Calculated properties

According to r²SCAN, an O atom (bonded to 2 Ga and 1 Zn; to 2 Ga and 2 Zn without the defect; 2.86 Å from the defect) at an O vacancy holding two H (charge 0; as two H on metals; the missing O was bonded to 2 Ga and 1 Zn; nearest metals Ga at 1.7 Å, Ga at 2.9 Å, Ga at 3.1 Å, Zn at 3.6 Å and Ga at 3.7 Å) in a-Ga-Zn-O (cation ratio Ga:Zn = 1:1) (remark: not checked against measurements; a learned potential made the glass; includes a lasting rearrangement of the glass; with the core hole its sign may differ) has an O 1s XPS binding energy shift (initial-state approximation) referenced to the mean of all O sites in the defect-free film of 0.29 eV and an initial-state O 1s core-level binding energy shift relative to the same atom in the defect-free structure of -0.24 eV.